DFT results

Within DFT-PBEsol, Y4AgIn (P4/mmm) is found to have a volume of 27 Å³ per atom.
Within DFT-r2SCAN, PtNbTa2 (Fm-3m, #225) is found to have a density of 15.85 g/cm³, a mean distance to the nearest neighbour of 2.807 Å, a lattice constant a of 6.482 Å and a mean distance from the Pt site to its 8 nearest neighbours of 2.807 Å.
Sn2Ge3C (P3m1, #156) (biaxially strained by +2.4% in the (10-10) plane) was studied in DFT-HSE06, where its volume equals 23 Å³ per atom.
Li3H3P2 (Pm) was studied in N12, where its electron effective mass equals 0.56 electron masses.
Within DFT-r2SCAN, Ni5Pt (P-6m2, #187) (using the CoNi5 cell parameters) is found to have a density of states within about 0.2 eV of the Fermi level of 1.634 states/eV per atom, a spin polarisation near the Fermi level of -82.03 % and a largest spin moment on one atom of 0.796 μB.
Pd2Pt (P-3m1, #164) ((0001) plane strained biaxially by +3%, remaining dimensions unchanged) was studied in DFT-HSE06, where its calculated band gap equals 0.0 eV.
Within non-SCC DFTB (tight binding), β-cristobalite SiO2 (I-42d, #122) (+3% [100] uniaxial strain, lateral dimensions fixed) is found to have an energy relative to the unstrained cell of 3.498 meV/atom and a uniaxial stress, positive in tension of 2.691 GPa.
Zn2CdTe3 (P3m1, #156) was studied in DFT-HSE06, where its volume equals 31 Å³ per atom.